Simulation summary

[PBEsol+SOC] FeNi5 in P-62m: net magnetic moment μ = 0.94 Bohr magnetons per atom
[HSE03] Co3Pd2Fe3 in P3m1: net magnetic moment μ = 1.95 Bohr magnetons per atom
[DFT (PBEsol)] Ga2CrTeO8 in Cmmm (remark: doubtful: the cell isn't fully relaxed): net magnetic moment μ = 0.14 Bohr magnetons per atom
[DFT (r2SCAN)] MgMn2SnO6 in R3: net magnetic moment μ = 0.80 Bohr magnetons per atom
[rev-vdW-DF2] H2NiO2 in C2/m: net magnetic moment μ = 0.00 Bohr magnetons per atom
[TPSS] WCo3 in Pm-3n: net magnetic moment μ = 0.67 Bohr magnetons per atom
[DFT (PBEsol)] SrNiO3 in Pm-3m (remark: doubtful): net magnetic moment μ = 0.26 Bohr magnetons per atom
[SCAN+rVV10] CrAl5 in P-62m: net magnetic moment μ = 0.28 Bohr magnetons per atom